| formula | system | theory | remark | effective thin-film piezoelectric coefficient d33,f (substrate-clamped, along the surface normal) [pm/V] |
|---|---|---|---|---|
| polar orthorhombic (Pca21) ZrO2 with Zn on 3.12% of the cation sites and compensating vacancies on 1.56% of the O sites | (001) film at -2% biaxial strain, one quasi-random Zr31ZnO63 cell, single domain, axis 1 the long one and 3 along the polarization as counted from fluorite | DFT-LDA | not checked against measurements; functionals disagree widely | -2.85 |